Computed values

r²SCAN + spin-orbit coupling run on As4Se3 in R-3m, holes (remark: The undoped crystal's own electrons and holes change the coefficient by 10 μV/K or more up to 10¹⁹ per cm³ at 300 K, up to 10²⁰ at 600 K and up to 10²⁰ at 900 K, and the second set's often at heavier doping and lower temperature too. Those values, of which some even have their sign reversed, hang on the gap, and on giving electrons and holes the same relaxation time. r2SCAN usually makes a gap too narrow. HSE06 gives these bands a gap of 0.14 eV) finished: peak relaxation-time-normalized power factor at 300 K = 10 ×10¹⁰ W/(m K² s), peak relaxation-time-normalized power factor at 600 K = 13 ×10¹⁰ W/(m K² s), peak relaxation-time-normalized power factor at 900 K = 12 ×10¹⁰ W/(m K² s)
r²SCAN+U run on SrCrSi4O10 in P4/ncc finished: E_f = -3.05 eV per atom
r2SCAN run on CoSn in P6/mmm finished: axial thermal expansivity (1/a)(da/dT) at 300 K = 11.4 ppm/°C, linear thermal expansion coefficient αb at 300 K = 11.4 ppm/°C, coefficient of thermal expansion (CTE) in the c direction at 300 K = 10.7 ppm/°C
r2SCAN run on K2SnCl4·H2O in Pnma finished: frequency of the highest polar LO mode = 3723 cm^-1
r2SCAN run on BaGe2F6 in C2/c finished: strongest infrared line wavenumber = 408 cm^-1, intensity of the strongest infrared line = 570 km/mol, sum of infrared (IR) band intensities = 2301 km/mol, frequency of the highest polar LO mode = 580 cm^-1
HSE06 + spin-orbit coupling run on Ag5PO4Te in P4/nmm finished: σ/τ (undoped, 900 K) = 0.0016 ×10¹⁸ per Ω m s
r²SCAN+U run on elpasolite CrKCs2F6 (remark: without LO-TO splitting) finished: highest Γ-point phonon frequency = 528 cm^-1
r2SCAN run on CrCaBa2O6 in Fm-3m finished: vibrational free energy at 50 K = 53 meV per atom, vibrational free energy at 100 K = 51 meV per atom, vibrational free energy at 200 K = 38 meV per atom, vibrational free energy at 298 K = 16 meV per atom, vibrational free energy at 600 K = -89 meV per atom, vibrational free energy at 1000 K = -285 meV per atom